r2SCAN+rVV10 gives a slab model of the monoclinic HfO2 (-111) surface (P21/c, free-standing, 6 cation layers) (2 H2O per side, doping 2 Gd_Hf and 1 V_O per 44 Å² cell, dopants in the cation layer under the surface one) (remark: not checked against measurements) a mean effective coordination number (ECoN) of Gd of 6.95, an average nearest-neighbor bond length of Gd of 2.321 Å, an average q_Bader(Gd) of 2.12 e, a minimum Gd–Gd separation of 3.67 Å, a minimum distance between Gd and the oxygen vacancy of 3.43 Å and a mean bond-vector change far from the dopant atoms of 0.05 Å.